{"formula": "amorphous In-Ga-Zn oxide (In:Ga:Zn = 10:1:1)", "case": "O atom (bonded to 4 In; 3.80 Å from the defect) at interstitial H (charge -1; as H on metal; nearest metals In at 1.8 Å, In at 2.1 Å, In at 2.8 Å, In at 2.8 Å and In at 2.8 Å)", "xc": "DFT (r2SCAN)", "remark": "such values missed their lab check; a learned potential made the glass; usually not the lowest form at this charge", "C_Q (e²qQ/h) of ¹⁷O [MHz]": 2.73, "EFG asymmetry parameter η": 0.45}
{"formula": "amorphous mixed oxide of indium, gallium and zinc in the atomic proportions 1:3:6", "case": "O atom (bonded to 4 Zn at 1.91 to 2.21 Å), pristine, quenched model 1", "xc": "r2SCAN with semicore states", "remark": "such values missed their lab check; a learned potential made the glass", "C_Q (e²qQ/h) of ¹⁷O [MHz]": 3.17}
{"formula": "amorphous In-Ga-Zn oxide (In:Ga:Zn = 2:2:1)", "case": "O atom (bonded to 1 In, 1 Ga and 2 Zn; 2.88 Å from the defect) at interstitial H (charge -1; as H on metal; nearest metals Ga at 1.8 Å, Zn at 1.9 Å, In at 2.0 Å, Ga at 3.3 Å and Zn at 3.7 Å)", "xc": "LAK on r2SCAN geometries", "remark": "such values missed their lab check; a learned potential made the glass; usually not the lowest form at this charge", "C_Q (e²qQ/h) of ¹⁷O [MHz]": -3.48}
{"formula": "amorphous mixed oxide of indium, gallium and zinc in the atomic proportions 3:1:2", "case": "O atom (bonded to 2 Ga and 2 Zn at 1.87 to 2.14 Å), pristine, quenched model 5", "xc": "LAK on r2SCAN geometries", "remark": "such values missed their lab check; a learned potential made the glass", "C_Q (e²qQ/h) of ¹⁷O [MHz]": 3.33}
{"formula": "amorphous mixed oxide of indium, gallium and zinc in the atomic proportions 5:1:3", "case": "O atom (bonded to 4 In; 2.78 Å from the defect) at interstitial H (charge -1; as a hydroxyl; nearest metals Ga at 2.4 Å, In at 2.4 Å, In at 2.7 Å, Ga at 2.9 Å and In at 2.9 Å)", "xc": "LAK on r2SCAN geometries", "remark": "such values missed their lab check; a learned potential made the glass; the structure isn't a minimum in HSE06; metals trap two of the electrons, and in HSE06 such forms are almost never as stable as charge +1; includes a lasting rearrangement of the glass", "C_Q (e²qQ/h) of ¹⁷O [MHz]": -1.34}
{"formula": "amorphous InGaZnO4 of low density (4.75 g/cm³)", "case": "O atom (bonded to 1 In, 1 Ga and 1 Zn at 1.83 to 2.10 Å), defect-free, quenched sample 2", "xc": "HSE06 on r2SCAN geometries", "remark": "such values missed their lab check; a learned potential made the glass", "C_Q (e²qQ/h) of ¹⁷O [MHz]": 3.30}
{"formula": "amorphous mixed oxide of indium, gallium and zinc in the atomic proportions 4:2:3", "case": "O atom (bonded to 2 In, 1 Ga and 1 Zn; 2.47 Å from the defect) at an O vacancy (charge 0; the missing O was bonded to 2 In and 2 Zn; nearest metals In at 2.1 Å, Zn at 2.1 Å, Zn at 2.6 Å, In at 3.2 Å and In at 3.5 Å)", "xc": "LAK on r2SCAN geometries", "remark": "such values missed their lab check; a learned potential made the glass; it may ionize in a larger cell; includes a lasting rearrangement of the glass", "C_Q (e²qQ/h) of ¹⁷O [MHz]": 2.22}
{"formula": "amorphous In2O3", "case": "O atom (bonded to 4 In at 2.10 to 2.38 Å), pristine, quenched model 2", "xc": "HSE06 on r2SCAN geometries", "remark": "such values missed their lab check; a learned potential made the glass; the sign means little, as η is near 1", "C_Q (e²qQ/h) of ¹⁷O [MHz]": -2.35}
{"formula": "amorphous mixed oxide of indium, gallium and zinc in the atomic proportions 1:2:1", "case": "O atom (bonded to 4 In; 3.19 Å from the defect) at an O vacancy holding one H (charge +1; as H on metal; the missing O was bonded to 1 In, 2 Ga and 1 Zn; nearest metals Ga at 1.8 Å, In at 2.0 Å, Ga at 2.5 Å, Zn at 2.6 Å and Ga at 3.7 Å)", "xc": "HSE06 on r2SCAN geometries", "remark": "such values missed their lab check; a learned potential made the glass", "C_Q (e²qQ/h) of ¹⁷O [MHz]": 1.81}
{"formula": "amorphous mixed oxide of indium, gallium and zinc in the atomic proportions 2:1:2", "case": "O atom (bonded to 2 Ga and 1 Zn at 1.86 to 1.97 Å), pristine, quenched model 1", "xc": "r2SCAN with semicore states", "remark": "such values missed their lab check; a learned potential made the glass", "C_Q (e²qQ/h) of ¹⁷O [MHz]": -2.61}
{"formula": "amorphous In-Ga-Zn oxide (In:Ga:Zn = 4:1:1)", "case": "O atom (bonded to 2 In and 2 Ga; 3.40 Å from the defect) at interstitial H (charge +1; as a hydroxyl; nearest metals In at 2.7 Å, Ga at 2.7 Å, In at 2.7 Å, In at 2.8 Å and In at 2.9 Å)", "xc": "LAK on r2SCAN geometries", "remark": "such values missed their lab check; a learned potential made the glass", "C_Q (e²qQ/h) of ¹⁷O [MHz]": 2.65}
{"formula": "a-InGaO (In:Ga = 1:5)", "case": "O atom (bonded to 3 Ga at 1.82 to 1.97 Å) (the lower in coupling of 2 such), pristine, quenched model 2", "xc": "HSE06 on r2SCAN geometries", "remark": "such values missed their lab check; a learned potential made the glass", "C_Q (e²qQ/h) of ¹⁷O [MHz]": 5.61}
{"formula": "a-InGaO (In:Ga = 2:1)", "case": "O atom (bonded to 2 In and 1 Ga; to 3 In and 1 Ga without the defect; 1.77 Å from the defect) at an O vacancy (charge +2; the missing O was bonded to 3 In and 1 Ga; nearest metals In at 2.1 Å, Ga at 2.1 Å, In at 2.4 Å, In at 2.7 Å and Ga at 3.1 Å)", "xc": "HSE06 on r2SCAN geometries", "remark": "such values missed their lab check; a learned potential made the glass", "C_Q (e²qQ/h) of ¹⁷O [MHz]": 5.21}
{"formula": "amorphous In-Ga-Zn oxide (In:Ga:Zn = 2:3:1)", "case": "O atom (bonded to 2 Ga and 1 Zn; 3.29 Å from the defect) at an O vacancy (charge 0; the missing O was bonded to 1 In and 2 Ga; nearest metals Ga at 1.4 Å, Ga at 1.7 Å, In at 2.3 Å, Ga at 3.5 Å and Zn at 3.6 Å)", "xc": "LAK on r2SCAN geometries", "remark": "such values missed their lab check; a learned potential made the glass; the sign means little, as η is near 1", "C_Q (e²qQ/h) of ¹⁷O [MHz]": -4.61}
{"formula": "amorphous Ga2O3", "case": "O atom (bonded to 3 Ga; 2.86 Å from the defect) at interstitial H (charge -1; as H on metal; nearest metals Ga at 1.6 Å, Ga at 2.4 Å, Ga at 2.6 Å, Ga at 2.9 Å and Ga at 2.9 Å)", "xc": "LAK on r2SCAN geometries", "remark": "such values missed their lab check; a learned potential made the glass; the structure isn't a minimum in HSE06; usually not the lowest form at this charge", "C_Q (e²qQ/h) of ¹⁷O [MHz]": 3.04}
{"formula": "amorphous mixed oxide of indium, gallium and zinc in the atomic proportions 2:1:1", "case": "O atom (bonded to 2 In, 1 Ga and 1 Zn at 1.93 to 2.28 Å), pristine, quenched model 4", "xc": "HSE06 on r2SCAN geometries", "remark": "such values missed their lab check; a learned potential made the glass", "C_Q (e²qQ/h) of ¹⁷O [MHz]": 2.69}
{"formula": "amorphous mixed oxide of indium, gallium and zinc in the atomic proportions 1:1:4", "case": "O atom (bonded to 2 Ga and 2 Zn at 1.87 to 2.25 Å), pristine, quenched model 4", "xc": "DFT (r2SCAN)", "remark": "such values missed their lab check; a learned potential made the glass; the sign means little, as η is near 1", "C_Q (e²qQ/h) of ¹⁷O [MHz]": 2.49, "EFG asymmetry parameter η": 0.91}
{"formula": "amorphous mixed oxide of indium, gallium and zinc in the atomic proportions 1:3:2", "case": "O atom (bonded to 2 Ga and 2 Zn at 1.89 to 2.16 Å), pristine, quenched model 2", "xc": "DFT (r2SCAN)", "remark": "such values missed their lab check; a learned potential made the glass", "C_Q (e²qQ/h) of ¹⁷O [MHz]": 3.87, "EFG asymmetry parameter η": 0.70}
{"formula": "amorphous In-Zn oxide (In:Zn = 1:3)", "case": "O atom (bonded to 1 In and 4 Zn; 3.29 Å from the defect) at an O vacancy holding one H (charge +1; as H on metal; the missing O was bonded to 1 In and 3 Zn; nearest metals Zn at 1.9 Å, In at 2.1 Å, Zn at 2.3 Å, Zn at 2.8 Å and Zn at 3.2 Å)", "xc": "HSE06 on r2SCAN geometries", "remark": "such values missed their lab check; a learned potential made the glass", "C_Q (e²qQ/h) of ¹⁷O [MHz]": 1.97}
{"formula": "a-InGaO (In:Ga = 3:1)", "case": "O atom (bonded to 4 In at 2.09 to 2.33 Å), pristine, quenched model 2", "xc": "r2SCAN with semicore states", "remark": "such values missed their lab check; a learned potential made the glass", "C_Q (e²qQ/h) of ¹⁷O [MHz]": 3.52}
{"formula": "a-InZnO (In:Zn = 5:1)", "case": "O atom (bonded to 4 In at 2.12 to 2.23 Å), pristine, quenched model 1", "xc": "HSE06 on r2SCAN geometries", "remark": "such values missed their lab check; a learned potential made the glass", "C_Q (e²qQ/h) of ¹⁷O [MHz]": 1.21}
{"formula": "amorphous mixed oxide of indium, gallium and zinc in the atomic proportions 1:4:1", "case": "O atom (bonded to 2 Ga and 1 Zn; 2.83 Å from the defect) at an O vacancy holding two H (charge +2; as one H on metal and a hydroxyl; the missing O was bonded to 3 Ga; nearest metals Ga at 1.8 Å, Ga at 2.4 Å, Ga at 2.8 Å, Ga at 2.9 Å and Ga at 3.1 Å)", "xc": "HSE06 on r2SCAN geometries", "remark": "such values missed their lab check; a learned potential made the glass", "C_Q (e²qQ/h) of ¹⁷O [MHz]": 5.19}
{"formula": "amorphous In-Ga-Zn oxide (In:Ga:Zn = 1:1:2)", "case": "O atom (neighbours Ga at 1.87 Å (which has 4 O), Zn at 1.96 Å (4 O), Zn at 1.99 Å (4 O), Zn at 2.12 Å (4 O); 3.94 Å from the defect) at an O vacancy (charge +2; the missing O was bonded to 2 In and 2 Zn; nearest metals In at 2.0 Å, Zn at 2.4 Å, In at 2.5 Å, Zn at 3.2 Å and Zn at 3.3 Å)", "xc": "LAK on r2SCAN geometries", "remark": "such values missed their lab check; a learned potential made the glass; includes a lasting rearrangement of the glass", "C_Q (e²qQ/h) of ¹⁷O [MHz]": -2.73, "EFG asymmetry parameter η": 0.56}
{"formula": "amorphous mixed oxide of indium, gallium and zinc in the atomic proportions 3:1:1", "case": "O atom (bonded to 3 In and 1 Zn; 3.85 Å from the defect) at interstitial H (charge -1; as a hydroxyl; nearest metals In at 2.6 Å, In at 2.6 Å, In at 3.2 Å, Ga at 3.3 Å and Zn at 3.7 Å)", "xc": "HSE06 on r2SCAN geometries", "remark": "such values missed their lab check; a learned potential made the glass; metals trap two of the electrons, and in HSE06 such forms are almost never as stable as charge +1", "C_Q (e²qQ/h) of ¹⁷O [MHz]": 2.78}
{"formula": "a-InZnO (In:Zn = 1:2)", "case": "O atom (bonded to 1 In and 2 Zn; 3.61 Å from the defect) at interstitial H (charge -1; as H on metal; nearest metals Zn at 1.6 Å, In at 2.0 Å, Zn at 2.3 Å, Zn at 2.8 Å and In at 3.3 Å)", "xc": "HSE06 on r2SCAN geometries", "remark": "such values missed their lab check; a learned potential made the glass; usually not the lowest form at this charge", "C_Q (e²qQ/h) of ¹⁷O [MHz]": 5.32}
{"formula": "amorphous In-Ga-Zn oxide (In:Ga:Zn = 2:1:3)", "case": "O atom (bonded to 2 In and 1 Ga; 3.94 Å from the defect) at interstitial H (charge -1; as a hydroxyl; nearest metals Zn at 2.4 Å, Ga at 2.5 Å, In at 2.7 Å, In at 2.7 Å and In at 2.7 Å)", "xc": "DFT (r2SCAN)", "remark": "such values missed their lab check; a learned potential made the glass; metals trap two of the electrons, and in HSE06 such forms are almost never as stable as charge +1; includes a lasting rearrangement of the glass", "C_Q (e²qQ/h) of ¹⁷O [MHz]": 4.78, "EFG asymmetry parameter η": 0.08}